{"compound": "ordered Mg0.25Zn0.75Se", "space_group": "P-43m", "system": "Zr-for-Mg substitution (Zr_Mg), ordered structure, atoms exchanged with the bulk elements", "method": "r²SCAN with HSE06 band edges", "remark": "not checked against measurements", "E_form (E_F at midgap) [eV]": 0.89, "favoured charge state with the Fermi energy at the middle of the band gap [e]": 2}